crystal	space group	system	theory	result
GeSiCSn	P3m1	-	r²SCAN	density of states within about 0.2 eV of the Fermi level 0.040 states/eV per atom
K3Cl2Br	P-6m2	Br(i)⁰ defect, 24-atom supercell, referenced to the pure elements	MACE-MPA-0 (machine-learned potential)	formation energy 0.59 eV